Task: estimate the r2SCAN on HSE06 geometries result for boron incorporated on the aluminum sublattice neighboring yttrium incorporated on the aluminum sublattice in AlN (charge -1, spin 1/2, about Cs symmetry, nucleus: Al with 4 N at 1.85 to 1.90 Å, 4.6 Å from the atom with the most spin).
Answer: aluminum-27 nuclear quadrupole coupling eQV_zz/h 2.40 MHz and net unpaired spin inside the atomic Voronoi polyhedron 0.007 electrons

Q: What does r2SCAN+rVV10 give for Mo_6 cluster on the clean m-WO₃(001) surface (lowest-energy isomer identified, without surface reaction) (remark: this method missed its lab check; an atom lies within the surface; includes the cost of raising sunken adatoms to the surface; rests on an intact structure that is metastable against reacting with the surface)?
A: The cluster binding energy per atom vs. separated adatoms on the surface (positive = bound) is -0.34 eV and the energy cost of splitting off one atom as an isolated adatom is -0.45 eV.

Task: estimate the rev-vdW-DF2 result for an ordered monolayer of the thiol C11H25NS (R-SH → RS* + ½ H2, R = 11-aminoundecyl) on clean Cu(100) (remark: not checked against measurements; without the metal adatoms that real thiolates bind; a small difference, which magnifies errors).
Answer: grafting energy per additional molecule between grafting densities of 3.94 and 4.51 nm⁻² (negative = favourable) -2.3 eV and grafting energy per additional molecule between grafting densities of 4.51 and 5.26 nm⁻² (negative = favourable) -2.4 eV

Q: What does r2SCAN give for a freestanding 0.66-nm-thick (112)-oriented thin film of NbP [I4₁md] (asymmetric slab of 6 atomic layers, ordered O adlayer of 3.4 atoms/nm² on the Nb-terminated top surface, T = 300 K, transport along [11̄0], projected onto atomic spheres)?
A: The ballistic conductance fraction on the O adatoms is 1.9 %, the layer-resolved ballistic conductance fraction (layer 1 from the top, Nb plane) is 29.7 %, the layer-resolved ballistic conductance fraction (layer 2 from the top, P plane) is 2.5 %, the layer-resolved ballistic conductance fraction (layer 3 from the top, Nb plane) is 17.9 %, the layer-resolved ballistic conductance fraction (layer 4 from the top, P plane) is 1.4 % and the layer-resolved ballistic conductance fraction (layer 5 from the top, Nb plane) is 43.9 %.

Q: What does HSE06 on r2SCAN geometries give for an O atom (bonded to 2 In and 1 Ga at 1.84 to 2.17 Å) in amorphous In-Ga-Zn oxide (In:Ga:Zn = 2:1:3) (defect-free, quenched sample 3) (remark: such values missed their lab check; a learned potential made the glass)?
A: The oxygen-17 quadrupolar coupling C_Q is 5.41 MHz.

Q: What does DD-PBE0 give for a-Sn-Zn-O (Sn:Zn = 1:2) containing an H_i defect (average over sites) (remark: a learned potential made the glass; not checked against measurements)?
A: The E_a,min (single proton hop to another O, q = +1) is 0.64 eV.

Task: estimate the PBE0-D3(BJ)//ωB97X-D3(BJ) result for the protolytic elimination of HCl from GeH₂Cl₂ + H₂ to form GeH₃Cl in the gas phase (remark: the same calculation in ωB97M-V missed its lab check on activation energies).
Answer: enthalpy of activation at 298 K (singlet pathway, from separated reactants) 188.3 kJ/mol

Q: What does PBE0-D3(BJ)/SMD//B3LYP-D4 give for Si–Ge bond cleavage in SiH(GeH₃)(OH)-GeH₃ (a cluster model of SiGe) by aqueous F⁻ in the presence of NH₄⁺ (explicit solvation by 3 extra waters, 1 molar etchant in preassociated form, associative channel) (remark: this method missed its lab check; ωB97M-V's barriers for Ge and SiGe are far above those from measured etch rates)?
A: The overall free-energy barrier ΔG‡ (25 °C, largest climb from the reactants or any earlier minimum) is 51.5 kJ/mol and the log10 of the per-bond transition state theory rate in s⁻¹ at 25 °C with 1 M preformed etchant complex is 3.8.

Task: estimate the HSE06 on r2SCAN+rVV10 geometries result for (Sr, Hf) co-doped layered hexagonal AlN with 12.5% Sr and 12.5% Hf on the cation sites, layers held flat (zero pressure, one Al₃₆Sr₆Hf₆N₄₈ SQS) (remark: this method missed its lab check).
Answer: calculated energy gap (counting any defect levels) 3.2 eV

Q: What does TASK give for a near-interface V_C for SiO₂ on polar-face 4H-SiC (model 3) (in 4H-SiC at a depth of 1.2 Å from its Si-face (0001) interface with SiO₂ (no. 1), 4 Si in the site's first shell) (remark: one site in one model; a metastable level in HSE06; the defect moves or rebonds away from this site; the same calculation in HSE06 missed its lab check)?
A: The thermodynamic transition level ε(+2/+1) relative to the 4H-SiC valence band maximum is 1.31 eV and the thermodynamic transition level ε(+1/0) relative to the 4H-SiC valence band maximum is 0.68 eV.

Q: What does LC-ωPBE-D3(BJ)/SMD//B3LYP-D4 give for HF₂⁻-mediated Si–Ge bond scission in the SiGe model cluster Si(OH)F₂-GeH₃ in water (explicit solvation by 3 further H2O, 1 mol dm⁻³ etchant, by an associative mechanism) (remark: this method missed its lab check; ωB97M-V's barriers for Ge and SiGe are far above those from measured etch rates)?
A: The overall free-energy barrier ΔG‡ (25 °C, largest climb from the reactants or any earlier minimum) is 62.6 kJ/mol and the log10 of the pseudo-first-order Eyring rate constant per bond in s⁻¹ at 25 °C and 1 mol/L etchant is 1.8.

Q: What does rev-vdW-DF2 with HSE06 band edges give for silver incorporated on the tantalum sublattice in anosovite-type Ta₃N₅ (8f Wyckoff site, 6 N neighbours at a mean 2.09 Å, elemental reservoirs) (remark: not checked against measurements)?
A: The energy of defect formation with the Fermi level at the gap centre is 8.15 eV and the most stable charge state with the Fermi level at midgap is 2 e.